First-principles data

rhombohedral TiZn7 (space group R-3m), in the unit cell of MnZn7
functional: vdW-DF2
mean density of states in a window of roughly ±0.4 eV centred on EF: 0.552 states/eV per atom